r²SCAN predicts that trigonal Al2 Fe3 Si1 (P3̄m1, No. 164) has a K0 of 172 GPa.

HSE predicts that tetragonal Ga1 Hf1 Ti1 Zn1 (I4̄m2, No. 119) has a K0 of 117 GPa.

GGA-PBEsol predicts that BeMgZn2Te4 (P-42m) has a K0 of 48 GPa.

GGA-PBEsol gives Rb3Cr3SeS5 (Cm) a K0 of 58 GPa.

GGA-PBEsol gives orthorhombic As2 K1 Mg3 P1 Zn1 (Pmm2, No. 25) a K0 of 31 GPa.

Stillinger-Weber (force field) gives Cd3HgZn2Te5Se (Cm) a K0 of 48 GPa.

GGA-PBEsol gives triclinic Ag2 Ga2 Mg2 S5 Se1 (P1, No. 1) a K0 of 63 GPa.

PBE0-1/3 predicts that monoclinic Al1 As1 Ga2 S2 Se1 (Cm, No. 8) has a K0 of 47 GPa.

HSE gives orthorhombic Al1 C1 Y1 (Cmcm, No. 63) a K0 of 108 GPa.

PET-OMat-S (machine-learned potential) gives hexagonal N1 Sc1 Ti1 (P6̄m2, No. 187) a K0 of 116 GPa.

PET-MAD-S 1.6 (machine-learned potential) gives rhombohedral Cl2 K5 N1 (R3̄m, No. 166) a K0 of 16 GPa.

PET-OMAD-S (machine-learned potential) gives orthorhombic Ag1 Al3 (Cmcm, No. 63) a K0 of 89 GPa.